compound	case	theory	remark	rms electron–impurity matrix element times supercell volume at momentum transfer 0.69 Å⁻¹, 0.04 eV from the band edge [eV Å³]
silicon-doped BP (F-43m) with a dopant concentration of 6.7×10²⁰ atoms/cm³ (1.56% of the boron replaced)	periodic array of neutral dopants, at the undoped r2SCAN lattice, no spin-orbit coupling	DFT-r2SCAN	not checked against measurements	13